EAM (force field) predicts that Ni2CuAl3 (P3m1) (remark: doubtful: it relaxed to a cell whose proportions differ from the given one's by over 8%) has a K_0 of 76 GPa. PET-MAD-S 1.6 (machine-learned potential) gives RbYO2 (P63/mmc) (at 10 GPa) a K_0 of 121 GPa. PET-OMat-S (machine-learned potential) gives NbCo4Ge3 (I4/mmm) a K_0 of 176 GPa. HSE06 gives SrCoIn (Pnma) a K_0 of 49 GPa. PET-OMat-S (machine-learned potential) gives HfRu6Sn (P4/mmm) a K_0 of 219 GPa. r2SCAN predicts that Sc5PtAg4 (P4/mmm) has a K_0 of 98 GPa. PBEsol gives CaCdCu4O6 (P21/m) (remark: doubtful: the k-mesh, or the interpolation on it, may be too coarse) a K_0 of 79 GPa. PET-OMAD-S (machine-learned potential) gives Zr6PtSn (Pm-3) a K_0 of 114 GPa. SevenNet-0 (machine-learned potential) predicts that MgHfPd2 (Fm-3m) has a K_0 of 124 GPa. PBEsol predicts that Tl2ZnF4 (I4/mmm) has a K_0 of 47 GPa. CHGNet 0.3.0 (machine-learned potential) predicts that zinc-blende CdSe (F-43m) has a K_0 of 50 GPa. Experiment gives CdSe (P63mc) a bulk modulus of 53.2 GPa (ultrasonics). rVV10 predicts that C6H2I2N2O (P212121) has a K_0 of 12 GPa. HSE06 gives Ca6IrO (P-31m) a K_0 of 23 GPa. r2SCAN gives Rb2LaInO4 (P2/m) a K_0 of 82 GPa. SevenNet-l3i5 (machine-learned potential) predicts that Ni7Ag4 (C2/m) has a K_0 of 146 GPa. PET-OMat-S (machine-learned potential) predicts that Zn2SbTi3O8 (R-3m) has a K_0 of 129 GPa. PET-OMat-S (machine-learned potential) gives La9Ni2Sn3 (P-3m1) a K_0 of 38 GPa. r2SCAN predicts that double perovskite Ba2MnMoO6 has a K_0 of 136 GPa. PBEsol gives LaAsO4 (I41/amd) a K_0 of 117 GPa. PBEsol predicts that ordered MgS0.6Te0.4 (Immm) has a K_0 of 63 GPa. MACE-MPA-0 (machine-learned potential) predicts that ordered Ba0.5Ca0.5NiSi (P4mm) (remark: doubtful: it relaxed to a cell whose proportions differ from the given one's by over 8%) has a K_0 of 34 GPa. PET-OMat-S+D3(BJ) (machine-learned potential) predicts that Mg2SnZnSe4 (C2/m) has a K_0 of 63 GPa. PET-OMat-S (machine-learned potential) gives NbB3 (R-3m) a K_0 of 252 GPa. MACE-MPA-0+D3(BJ) (machine-learned potential) predicts that Y4Bi2Se9 (P-1) has a K_0 of 29 GPa. SevenNet-l3i5 (machine-learned potential) predicts that ordered Sn0.5Ge0.5Se (P4/mmm) has a K_0 of 54 GPa. PBEsol gives Cs2YScSe4 (P-3m1) a K_0 of 40 GPa. PBEsol gives Ti2AlO (P63/mmc) a K_0 of 165 GPa. PBEsol gives Ga3PAsSb (P3m1) a K_0 of 65 GPa. PBEsol gives SrBa2PbTe4 (P2/m) a K_0 of 36 GPa. PBEsol predicts that Al4NP2As (Pmm2) has a K_0 of 97 GPa. MACE-MPA-0 (machine-learned potential) gives BaScAl2O6 (R-3) a K_0 of 89 GPa. PBEsol gives LaSb (P4/mmm) a K_0 of 63 GPa. When LaSb (Fm-3m) is measured, the bulk modulus is 71.5 GPa.